LaAlS2 in Pm / r²SCAN / theoretical band gap: 0.42 eV
AlAsGa2P2 in #119, at a pressure of 3 GPa / PET-OMat-S (machine-learned potential) / volume: 21.0 Å³ per atom